InYZn (space group P-62m) / r2SCAN / enthalpy of formation: -0.55 eV per atom
Ir2Rh (space group Immm), (001) surface, 16.2 Å film / HSE06 / average DOS within approximately ±0.2 eV of the Fermi level: 0.920 states/eV per atom
tetragonal In4Pd5Hf (space group No. 123) / r2SCAN+SOC / average DOS within approximately ±0.2 eV of the Fermi level: 0.332 states/eV per atom
monoclinic Sn2CdMgPb2Se6 (space group No. 5) / mTASK / CBM effective mass: 0.31 mₑ
Au6CuSn12 (space group R-3), (10-11) surface, 7.7 Å film / optB86b-vdW (remark: doubtful: it includes the strain energy of another functional's geometry) / surface energy: 0.68 J/m^2
orthorhombic Ag3CuCs4O4 (space group No. 42) / LDA / enthalpy of formation: -0.93 eV per atom
Hf2TiS4Se2 (space group C2/m), sheet, 2 layers / HSE06+D3 / calculated lowest direct bandgap: 1.117 eV
Au4In4TeSe7 (space group Pm) / HSE06 / calculated band gap: 2.16 eV
trigonal VHf2Ba3O9 (space group No. 164), neutral Cu interstitial defect (Cu_i), 30 atoms/cell / PBEsol / spin polarization P close to the Fermi level: 97.70 % / net μ_spin per cell: 3 Bohr magnetons / highest spin moment of any atom: 1.246 Bohr magnetons
monoclinic InNa5S4 (space group No. 11), neutral native S interstitial (S_i), 40 atoms/cell / MS0 / calculated largest Eg near the Fermi energy: 2.439 eV / calculated gap between the highest occupied and lowest unoccupied levels: 2.439 eV
trigonal Ga2Mg2S2Se3 (space group No. 164) / r2SCAN+rVV10 / volume: 22.0 Å^3/atom
L12 FeNi3 (space group No. 221), Pb-for-Ni substitution (Pb_Ni), 1 out of 24 / r2SCAN (remark: doubtful) / net μ_spin per cell: 40.11 Bohr magnetons
monoclinic Ca2Ge3O8 (110) surface (space group No. 12), 10.3 Å thick film / HSE06 / ionization potential: 7.69 eV
cubic NiBaSb (001) surface (space group No. 198), 3.4 Å thick film / r2SCAN (remark: doubtful) / average DOS within approximately ±0.2 eV of the Fermi level: 0.912 states/eV per atom
monoclinic Al6Ni3Co2Ru (100) surface (space group No. 10), 12.1 Å thick film / BLYP / net magnetic moment μ: 0.01 Bohr magnetons per atom
monoclinic CdAg2GeSeTe3 (space group No. 8) / PBEsol+D3 (remark: doubtful: it includes the strain energy of another functional's geometry) / enthalpy of formation: -0.03 eV per atom
tetragonal AlCr (space group No. 129), neutral Cr monovacancy (V_Cr), aluminum-rich, 32 atoms/cell / PBEsol / defect formation enthalpy ΔHf: 2.07 eV
λ-manganese dioxide (001) surface, 6.0 Å thick film / vdW-DF2 (remark: not the ground state) / highest spin moment of any atom: 2.672 Bohr magnetons
monoclinic Zn2Cd2Se3Te (space group No. 5) / DD-PBE0 / calculated largest Eg near the Fermi energy: 1.659 eV / calculated gap between the highest occupied and lowest unoccupied levels: 1.659 eV
cubic Ti3Si (space group No. 223) / HSE06 / average DOS within approximately ±0.4 eV of the Fermi level: 1.078 states/eV per atom
tetragonal Mg4Ca8Sr (space group No. 139), Ba-for-Ca substitution (Ba_Ca) (12-fold site), dopant: Ba, 12.5% / r2SCAN / average DOS within approximately ±0.4 eV of the Fermi level: 0.962 states/eV per atom
Heusler Co2MnSi (space group No. 225), Ga-for-Si substitution (Ga_Si), 1 out of 8 / LDA / average DOS within approximately ±0.4 eV of the Fermi level: 0.496 states/eV per atom / spin polarization P close to the Fermi level: 35.62 % / highest spin moment of any atom: 2.818 Bohr magnetons
tetragonal ZnRhHf2 (110) surface (space group No. 123), 11.6 Å thick film / HSE06 / calculated band gap: 0.00 eV
trigonal AlTa2Zr2C3 (space group No. 156), neutral antisite Ta on the Zr sublattice (Ta_Zr) (site 2 of 4), 48-atom supercell, referenced to the pure elements / HSE06 (remark: doubtful: it includes the strain energy of another functional's geometry) / defect formation enthalpy ΔHf: 0.17 eV